DFT results

rev-vdW-DF2//r2SCAN+rVV10 gives the ligand transfer O* + SiF4 → O-SiF3* + F*, which hands F to a top Zr atom (originally bonded to 6 O) on bare monoclinic ZrO2(-111) (1.33 nm² cell) (remark: not checked against measurements; a higher saddle may lie on the way; the saddle covers only a later part of the step; the saddle covers only part of the step) a reverse activation energy of 0.26 eV.